| Compound | Symmetry | System | Theory | Calculated band gap [eV] |
|---|---|---|---|---|
| (110) MnZn surface | Pm-3m | 10.4 Å thick film | WC | 0.0 |
| (010) Mg₂CdZn₂Te₅ surface | Imm2 | 4.4 Å thick film | PBEsol | 2.1 |
| K4NaCl5 | C2/m | - | PBE+D3(BJ) | 5.0 |
| Hg2Mg3ZnSe6 | P1 | - | RPBE | 1.0 |